DFT results

With LDA, we obtain for MnNi2Si (P42/mmc) (remark: not the ground state; doubtful: the average over energy may be far from the value at the Fermi level itself, and can even change the other way) a N(E) within ~0.4 eV of EF of 0.749 states/eV per atom.

Calculations on Nb1 Si1 (Cmmm) with r2SCAN yield a N(E) within ~0.2 eV of EF of 0.477 states/eV per atom, a ⟨vF⟩ of 7.919 10⁵ m/s, a G_Hill of 85.11 GPa, a Young's modulus (Voigt–Reuss–Hill average) of 219.2 GPa, a ν (Hill average) of 0.288 and a polycrystalline P-wave velocity of 6.679 km s⁻¹.

With r2SCAN, we obtain for Li2 N2 O3 S3 (C2) ([100] axis strained uniaxially by +2%) (remark: doubtful) a hole effective mass (harmonic mean over directions) of 2.137 m0.

Calculations on 2H-WSe2 (P63/mmc) (+1.5% biaxial strain in the (0001) plane) with PBE+D3(BJ) yield a lattice parameter along the a axis of 3.330 Å, a unit-cell edge length c of 12.72 Å, a mass density of 9.296 g/cm³, an average nearest-neighbour interatomic distance of 2.545 Å, a shortest Se–neighbor distance in the first coordination shell of 2.545 Å and a maximum first-shell Se–neighbour separation r_max of 2.545 Å. In the lab, unstrained WSe2 (P63/mmc) shows a = 3.28 Å and a density of 9.32 g/cm³.

With r2SCAN+rVV10, we obtain for ordered HfSn0.5Si0.5O4 (I-4m2) (remark: doubtful: it includes the strain energy of another functional's geometry) an enthalpy of formation of -3.10 eV per atom.

Calculations on Al2 B1 Ga1 N4 (Aem2) with PBE yield an enthalpy of formation of -0.95 eV per atom.

With PBE, we obtain for Mo1 Nb1 W2 (Pm) ([100] axis strained uniaxially by +1.5%) a N(E) within ~0.2 eV of EF of 0.423 states/eV per atom, a ⟨vF⟩ of 7.405 10⁵ m/s, an energy difference ΔE with respect to the unstrained lattice of 2.591 meV atom⁻¹ and a uniaxial stress (+ tensile, − compressive) of 3.524 GPa.

With PET-MAD-S 1.6 (machine-learned potential), we obtain for ordered AlSe0.5S0.5 (P3m1) (remark: doubtful: it includes the strain energy of another functional's geometry) an energy per atom referenced to the P-3m1 atomic arrangement of -0.213 meV atom⁻¹.

With MACE-MPA-0 (machine-learned potential), we obtain for K3 Nb2 O9 Ta1 (Amm2) a volume of 13.5 A^3/atom.

With PBEsol, we obtain for La2Ru6SiGe3 (P-6m2) (-3.6% biaxial strain in the (0001) plane, other dimensions held) (remark: doubtful) an energy difference ΔE with respect to the unstrained lattice of 59.02 meV atom⁻¹.

Calculations on Ag2 Ca1 Hf1 Sn4 (P4/mmm) ([110] axis strained uniaxially by -1.5%) with r2SCAN yield a N(E) within ~0.2 eV of EF of 0.380 states/eV per atom.

With r2SCAN+rVV10, we obtain for Br1 Mg1 N1 Zn1 (R3m) (under an applied pressure of 0.5 GPa) a hole effective mass (harmonic mean over directions) of 0.670 m0.